DFT results

amorphous Ga2O3, O atom (neighbours Ga at 1.80 Å (which has 4 O), Ga at 1.82 Å (4 O), Ga at 2.34 Å (4 O); 3.01 Å from the defect) at an O vacancy (charge 0; the missing O was bonded to 3 Ga; nearest metals Ga at 1.1 Å, Ga at 1.7 Å, Ga at 2.6 Å, Ga at 3.1 Å and Ga at 3.5 Å) by r²SCAN with half a core hole (remark: such values missed their lab check; a learned potential made the glass) -> shift of the onset of the O K-edge absorption (relative to the same atom without the defect) -0.86 eV, shift of the centroid of the O K-edge absorption (relative to the same atom without the defect) -0.43 eV
gas-phase dissociative ionization e⁻ + RhCp(NH3) → RhCp⁺ + NH3 + 2 e⁻ by PBE0-D3(BJ)//ωB97X-D3(BJ) (remark: not checked against measurements) -> thermochemical threshold energy at 0 K 7.59 eV
P-substituted 3C-SiC (F-43m, 1.56% of the Si sublattice, dopant concentration 7.6×10²⁰ cm⁻³), non-SOC calculation, ordered array of neutral impurities, host at its undoped r2SCAN lattice constants by LAK on r²SCAN geometries (remark: the same calculation in HSE06 missed its lab check) -> optical effective mass (undoped host with as many electrons in rigid bands) 0.352 m_e, unscreened plasma energy (undoped host with as many electrons in rigid bands) 1.72 eV
initially clean m-ZrO2(-111) after O → 2 F exchange at 1.5 O sites per nm², cell area 1.33 nm² by r²SCAN+rVV10 -> shift of the vacuum level from the unmodified surface (against the potential deep in the slab) 0.13 eV
amorphous In-Ga-Zn oxide (In:Ga:Zn = 1:3:2), In atom (bonded to 5 O; 3.26 Å from the defect) at interstitial H (charge -1; as H on metal; nearest metals In at 1.7 Å, Zn at 1.9 Å, Ga at 2.3 Å, Ga at 2.9 Å and In at 3.3 Å) by LAK on r²SCAN geometries (remark: such values missed their lab check, which had only other elements; a learned potential made the glass; usually not the lowest form at this charge) -> quadrupole coupling C_Q of ¹¹⁵In 151 MHz
amorphous-phase InGaZnO4 with a clean, unfunctionalized surface, etch step *ZnF + HF(g) → *ZnF-F + H (on 1 O) (HF splitting its H-F bond; once the site has reacted with 1 HF), at a site with one Zn that starts bonded to F at 1.96, O at 1.96, O at 1.98 and O at 2.04 Å, 1.16 nm² cell by r²SCAN+rVV10 (remark: not checked against measurements; an adsorbed atom ends beneath the surface; one patch of a glass that a learned potential made; other bonds change too; the reference surface relaxed to a lower form) -> energy of the same dissociation (from the separated reactants to its lowest product found, which may be bonded otherwise than in the equation) -1.40 eV
the reaction Al(CH3CH(CH2)CH3)Cl2* → Al(CH3CH(CH2)CH3)Cl* + Cl* on Al/Ir-terminated IrAl(110) by rev-vdW-DF2 (remark: this method puts whole depositions too far uphill) -> reaction energy (each species adsorbed separately) 0.11 eV
polar orthorhombic (Pca21) ZrO2 with Ce on 6.25% of the cation sites, with the dopants filling adjacent cation planes in turn, normal to the polar phase's b axis, stress-free, Zr30Ce2O64 cell, uniform polarization reversal with the polar and spacer layers swapping roles by r2SCAN (remark: the same calculation in r2SCAN+rVV10 missed its lab check; real films switch at far lower fields) -> intrinsic coercive field from the path's steepest slope (forward) 8.8 MV/cm, intrinsic coercive field from the path's steepest slope (backward) 9.0 MV/cm
clean Co(0001) surface, reaction [C2H3O2]* + Ru(EtCp)2 → EtCp* + [C2H3O2]Ru(EtCp)* (Ru(EtCp)2 = bis(ethylcyclopentadienyl)ruthenium) at a full inhibitor layer of acetic acid (bound by AcOH → C2H3O2* + ½ H2; 6.8 per nm²), cell footprint 1.47 nm², gas pressure set to 10 Pa by transition-state theory on r²SCAN+rVV10 (remark: not checked against measurements; a surface atom is drawn up, over an unknown barrier; from a constrained structure, not a true saddle; with estimated vibrations) -> log10 of the prefactor of the reaction from the adsorbed state in s⁻¹ (250 °C) 13.1, log10 of the rate constant of the reaction from the adsorbed state in s⁻¹ (250 °C) -46.1
wurtzite GaN alloyed with Mg and Nb at 16.7% and 8.33% of the cation sites, respectively, unstressed, disorder represented by a single Ga36Mg8Nb4N48 quasirandom cell by PBEsol (remark: not checked against measurements) -> longitudinal sound speed along c at open circuit 7.41 km/s
interstitial O at the asymmetric 52.2° grain boundary (3 -4 0)/(2 -11 10) (Σ75) in fcc Ir, site ranked 68 of 132 from the most stable by a learned potential, 0.9 solute atoms per nm² by r²SCAN + Landauer transport (remark: this method missed its lab check on pure metals' clean boundaries) -> specific resistance added to the clean boundary's 0.080 fΩ m², specific resistance 0.667 fΩ m², mean electron reflection probability (incident from the (3 -4 0) grain) 57.8 %, mean electron reflection probability (incident from the (2 -11 10) grain) 57.1 %, Landauer conductance per area 0.8616 ×10¹⁵ S/m²
two-HF pathway for Si–O cleavage in the Si(OSiH3)(OH)2-OSiH3 model of SiO2 in aqueous solution, associative mechanism, 3 additional explicit waters, preformed etchant complex at 1 mol/L by ωB97M-V/SMD//B3LYP-D4 (remark: this method missed its lab check) -> Gibbs energy barrier at 25 °C (largest rise from the reactants or any minimum reached first) 60.6 kJ/mol, log10 of the Eyring rate per bond in s⁻¹ (25 °C, 1 mol/L of preassociated etchant) 2.2
substitutional Ru at the Al site 4.9 Å below the Al/Sc-terminated Al3Sc(111) surface by BEEF-vdW on rescaled rev-vdW-DF2 geometries (remark: the same calculation in rev-vdW-DF2 missed its lab check on pure metals) -> substitution energy (Ru taken from solid Ru, Al returned to solid Al) -0.18 eV
a-SiO2 with a surface OH coverage of 4.1 per nm², (dimethylamino)trimethylsilane adsorbed, supercell area of 1.45 nm² by transition-state theory on ωB97M-V//r²SCAN+rVV10 (remark: not checked against measurements; one patch of a glass that a learned potential made; the slab has a lower form) -> Arrhenius activation energy of molecular desorption (250 °C) 0.97 eV, log10 of the rate constant of molecular desorption in s⁻¹ (150 °C) 6.9, log10 of the rate constant of molecular desorption in s⁻¹ (250 °C) 9.1, log10 of the rate constant of molecular desorption in s⁻¹ (350 °C) 10.6, log10 of the rate constant of molecular desorption in s⁻¹ (450 °C) 11.6
W on S's site in free-standing monolayer WS2 (2H) under 4% biaxial tension by r²SCAN+rVV10 (remark: such values missed their lab check) -> transition level above valence band (+1/0) -0.07 eV, transition level below conduction band (+1/0) 1.08 eV, transition level relative to the vacuum level (+1/0) -5.76 eV, transition level above valence band (0/-1) 1.07 eV, transition level below conduction band (0/-1) -0.06 eV, transition level relative to the vacuum level (0/-1) -4.62 eV
perovskite-phase CaTiO3 with Hf occupying 2 of the Ti sites in 8 formula units, single-domain crystal at 0 K modeled by one zero-stress SQS, strain held fixed, space group P21, pseudocubic lattice constants a ≤ b ≤ c by PBEsol (remark: the same calculation in r2SCAN+rVV10 missed its lab check; a very soft mode makes the permittivity uncertain along one axis; functionals disagree over twofold along one direction; r2SCAN+rVV10 overestimates undoped CaTiO3's permittivity) -> mean static permittivity 251, static permittivity along a 560, static permittivity along b 93.7, static permittivity along c 102